First-principles data

Compound & Case & Functional & Remark & Shortest C–H distance between the molecule and the surface (C in the molecule, H in the surface) [Å] & Bader net charge of the adsorbate [e] \\
\hline
(101) surface of α-cristobalite SiO$_2$ at a coverage of 4.9 NH$_2$ nm⁻² & bis(cyclopentadienyl)ruthenium adsorbed, simulation cell cross-section 1.63 nm² & r2SCAN+rVV10 & the slab has a lower form; the surface is metastable, as it has a lower form & 2.48 & 0.02 \\